Calculated properties

Calculations on the (100) monoclinic Ag2CdSiSe2S2 surface (space group C2) with r²SCAN (remark: on (100), next to Ag and S) yield an activation barrier Ea for dissociative adsorption of H2(g) calculated with the r2SCAN functional of 1.484 eV, an energy of dissociatively adsorbed H2 with adjacent fragments, using the r²SCAN functional of 1.38 eV and an ETS for H2 dissociation in r2SCAN of 1.48 eV.
With r²SCAN, we obtain for the (100) orthorhombic ordered V5Ge1.5Si1.5 surface (space group Fmm2) (remark: on (100), with the saddle 0.46 eV below the gas) an activation barrier Ea for dissociative adsorption of H2(g) calculated with the r2SCAN functional of 0 eV.
Calculations on the (001) surface of CaGaN (space group P4/nmm) with r²SCAN (remark: on (001), nearest to Ca and N) yield an activation barrier Ea for dissociative adsorption of H2(g) calculated with the r2SCAN functional of 0.155 eV, a H2 dissociation barrier relative to the adsorbed molecule at the r2SCAN level of 0.22 eV and an ETS for H2 dissociation in r2SCAN of 0.15 eV.
With r²SCAN, we obtain for the (121) tetragonal Mg4In surface (space group I4/m) (remark: on (121), next to Mg) an activation barrier Ea for dissociative adsorption of H2(g) calculated with the r2SCAN functional of 0.882 eV, an energy of dissociatively adsorbed H2 with adjacent fragments, using the r²SCAN functional of -0.36 eV and an ETS for H2 dissociation in r2SCAN of 0.88 eV.
With r²SCAN, we obtain for the (011) monoclinic LaMo5O8 surface (space group P2_1/c) (remark: on (011), with the saddle 0.05 eV below the gas) an activation barrier Ea for dissociative adsorption of H2(g) calculated with the r2SCAN functional of 0 eV.
Calculations on the (01-12) trigonal HfTi2N3 surface (space group P-3m1) with r²SCAN (remark: on (01−12), next to Hf) yield an activation barrier Ea for dissociative adsorption of H2(g) calculated with the r2SCAN functional of 0.289 eV, a H2 dissociation barrier relative to the adsorbed molecule at the r2SCAN level of 0.41 eV, an ETS for H2 dissociation in r2SCAN of 0.29 eV and an energy of dissociatively adsorbed H2 with adjacent fragments, using the r²SCAN functional of -0.80 eV.
Calculations on the (110) surface of PrRh2Zn4 (space group P42/mnm) with r²SCAN (remark: on (110), nearest to Rh) yield an activation barrier Ea for dissociative adsorption of H2(g) calculated with the r2SCAN functional of 0.031 eV.
With r²SCAN, we obtain for the (001) tetragonal KMn2N2 surface (space group I4/mmm) (remark: on (001), next to K and N) an activation barrier Ea for dissociative adsorption of H2(g) calculated with the r2SCAN functional of 0.133 eV, an energy of dissociatively adsorbed H2 with adjacent fragments, using the r²SCAN functional of 0.12 eV and an ETS for H2 dissociation in r2SCAN of 0.13 eV.
With r²SCAN, we obtain for the (001) surface of AgZn2InTe4 (space group I-42m) (remark: on (001), nearest to Te and Zn) an activation barrier Ea for dissociative adsorption of H2(g) calculated with the r2SCAN functional of 1.289 eV, an energy of dissociatively adsorbed H2 with adjacent fragments, using the r²SCAN functional of 0.95 eV and an ETS for H2 dissociation in r2SCAN of 1.29 eV.
Calculations on the (110) surface of Co2HfGa (space group Fm-3m) with r²SCAN (remark: on (110), with the saddle 0.08 eV below the gas) yield an activation barrier Ea for dissociative adsorption of H2(g) calculated with the r2SCAN functional of 0 eV.
With r²SCAN, we obtain for the (211) surface of Cs4Au3 (space group I-43d) (remark: on the second side of (211), next to Au and Cs) an activation barrier Ea for dissociative adsorption of H2(g) calculated with the r2SCAN functional of 0.733 eV and an ETS for H2 dissociation in r2SCAN of 0.73 eV.
With r²SCAN, we obtain for the (11-22) hexagonal Zr5Sb3N surface (space group P6_3/mcm) (remark: on (11−22), with the saddle 0.28 eV below the gas) an activation barrier Ea for dissociative adsorption of H2(g) calculated with the r2SCAN functional of 0 eV.
With r²SCAN, we obtain for the (111) surface of Ni (space group Fm-3m) (remark: on (111)) an activation barrier Ea for dissociative adsorption of H2(g) calculated with the r2SCAN functional of 0.029 eV, a H2 dissociation barrier relative to the adsorbed molecule at the r2SCAN level of 0.04 eV, an ETS for H2 dissociation in r2SCAN of -0.19 eV and an energy of dissociatively adsorbed H2 with adjacent fragments, using the r²SCAN functional of -1.21 eV.
With r²SCAN, we obtain for the (10-1) monoclinic Mg2TaN3 surface (space group C2/m) (remark: on (10−1), next to N and Ta) an activation barrier Ea for dissociative adsorption of H2(g) calculated with the r2SCAN functional of 0.399 eV, a H2 dissociation barrier relative to the adsorbed molecule at the r2SCAN level of 0.46 eV, an ETS for H2 dissociation in r2SCAN of 0.40 eV and an energy of dissociatively adsorbed H2 with adjacent fragments, using the r²SCAN functional of -0.50 eV.
With r²SCAN, we obtain for the (001) FeB-type ZrGe surface (remark: on (001), next to Zr) an activation barrier Ea for dissociative adsorption of H2(g) calculated with the r2SCAN functional of 0.297 eV, a H2 dissociation barrier relative to the adsorbed molecule at the r2SCAN level of 0.65 eV, an ETS for H2 dissociation in r2SCAN of 0.30 eV and an energy of dissociatively adsorbed H2 with adjacent fragments, using the r²SCAN functional of 0.19 eV.
With r²SCAN, we obtain for the (01-12) rhombohedral Sc3SbTe2 surface (space group R-3m) (remark: on (01−12), next to Sc) an activation barrier Ea for dissociative adsorption of H2(g) calculated with the r2SCAN functional of 0.026 eV, a H2 dissociation barrier relative to the adsorbed molecule at the r2SCAN level of 0.24 eV, an ETS for H2 dissociation in r2SCAN of 0.03 eV and an energy of dissociatively adsorbed H2 with adjacent fragments, using the r²SCAN functional of -0.33 eV.
With r²SCAN, we obtain for the (010) surface of LaMn2PN (space group Cmcm) (remark: on the Mn side of (010), next to Mn) an activation barrier Ea for dissociative adsorption of H2(g) calculated with the r2SCAN functional of 0.205 eV, an ETS for H2 dissociation in r2SCAN of 0.21 eV and an energy of dissociatively adsorbed H2 with adjacent fragments, using the r²SCAN functional of 0.03 eV.
Calculations on the (011) MnP-type NiSi surface (space group Pnma) with r²SCAN (remark: on (011), nearest to Si) yield an activation barrier Ea for dissociative adsorption of H2(g) calculated with the r2SCAN functional of 0.474 eV and an ETS for H2 dissociation in r2SCAN of 0.47 eV.
With the study of a molecule's splitting in DFT (r²SCAN, on a path from the gas that only a learned potential relaxed), we obtain for the (001) surface of Nb3WMo (space group I4mm) (remark: on the first side of (001)) an activation barrier Ea for dissociative adsorption of H2(g) calculated with the r2SCAN functional of 0 eV.
Calculations on the (10-10) hexagonal Fe3GaSi2 surface (space group P6/mmm) with r²SCAN (remark: on the FeGa side of (10−10), with the saddle 0.40 eV below the gas) yield an activation barrier Ea for dissociative adsorption of H2(g) calculated with the r2SCAN functional of 0 eV.
With r²SCAN, we obtain for the (0001) surface of Sc4InN3 (space group P63/mmc) (remark: on the Sc side of (0001), nearest to Sc) an activation barrier Ea for dissociative adsorption of H2(g) calculated with the r2SCAN functional of 0.169 eV and an ETS for H2 dissociation in r2SCAN of 0.17 eV.
With r²SCAN, we obtain for the (110) chalcopyrite ZnSnAs2 surface (space group I-42d) (remark: on (110), next to As and Sn) an activation barrier Ea for dissociative adsorption of H2(g) calculated with the r2SCAN functional of 0.732 eV, an energy of dissociatively adsorbed H2 with adjacent fragments, using the r²SCAN functional of -0.60 eV and an ETS for H2 dissociation in r2SCAN of 0.73 eV.
With r²SCAN, we obtain for the (01-18) rhombohedral Er4S3 surface (space group R-3m) (remark: on (01−18), with the saddle 0.10 eV below the gas) an activation barrier Ea for dissociative adsorption of H2(g) calculated with the r2SCAN functional of 0 eV.
Calculations on the (001) tetragonal Gd2RuGa4Sn2 surface (space group I4/mmm) with r²SCAN (remark: on (001), next to Gd and Sn) yield an activation barrier Ea for dissociative adsorption of H2(g) calculated with the r2SCAN functional of 0.97 eV, a H2 dissociation barrier relative to the adsorbed molecule at the r2SCAN level of 1.08 eV, an ETS for H2 dissociation in r2SCAN of 0.97 eV and an energy of dissociatively adsorbed H2 with adjacent fragments, using the r²SCAN functional of 0.87 eV.
With r²SCAN, we obtain for the (102) tetragonal Ag2ZnSiTe4 surface (space group I-42m) (remark: on (102), next to Si and Te) an activation barrier Ea for dissociative adsorption of H2(g) calculated with the r2SCAN functional of 0.58 eV, an ETS for H2 dissociation in r2SCAN of 0.58 eV and an energy of dissociatively adsorbed H2 with adjacent fragments, using the r²SCAN functional of -0.35 eV.
With r²SCAN, we obtain for the (001) tetragonal LuU2O2Se3 surface (space group I4/mmm) (remark: on the Se side of (001), next to Se and U) an activation barrier Ea for dissociative adsorption of H2(g) calculated with the r2SCAN functional of 1.918 eV, an energy of dissociatively adsorbed H2 with adjacent fragments, using the r²SCAN functional of 1.80 eV and an ETS for H2 dissociation in r2SCAN of 1.92 eV.
Calculations on the (10-1) monoclinic Y4Ga2O surface (space group P2_1/m) with the study of a molecule's splitting in DFT (r²SCAN, on a path from the gas that only a learned potential relaxed) (remark: on (10−1)) yield an activation barrier Ea for dissociative adsorption of H2(g) calculated with the r2SCAN functional of 0 eV.
With r²SCAN, we obtain for the (010) surface of In3AsTe3 (space group Cm) (remark: on (010), next to In and Te) an activation barrier Ea for dissociative adsorption of H2(g) calculated with the r2SCAN functional of 0.882 eV, an energy of dissociatively adsorbed H2 with adjacent fragments, using the r²SCAN functional of 0.74 eV and an ETS for H2 dissociation in r2SCAN of 0.88 eV.
Calculations on the (201) orthorhombic Sc3InS surface (space group Pnma) with r²SCAN (remark: on the In side of (201), with the saddle 0.33 eV below the gas) yield an activation barrier Ea for dissociative adsorption of H2(g) calculated with the r2SCAN functional of 0 eV.
Calculations on the (211) cubic Y4Ge3 surface (space group I-43d) with r²SCAN (remark: on the first side of (211), with the saddle 0.03 eV below the gas) yield an activation barrier Ea for dissociative adsorption of H2(g) calculated with the r2SCAN functional of 0 eV.
Calculations on the (010) orthorhombic MnCoB3 surface (space group Cmcm) with r²SCAN (remark: on (010), next to Co) yield an activation barrier Ea for dissociative adsorption of H2(g) calculated with the r2SCAN functional of 0.24 eV, a H2 dissociation barrier relative to the adsorbed molecule at the r2SCAN level of 0.48 eV and an ETS for H2 dissociation in r2SCAN of 0.24 eV.
With r²SCAN, we obtain for the (100) cubic ordered Cd0.75Zn0.25S surface (space group P-43m) (remark: on (100), nearest to Cd and S) an activation barrier Ea for dissociative adsorption of H2(g) calculated with the r2SCAN functional of 0.889 eV, an energy of dissociatively adsorbed H2 with adjacent fragments, using the r²SCAN functional of 0.31 eV and an ETS for H2 dissociation in r2SCAN of 0.89 eV.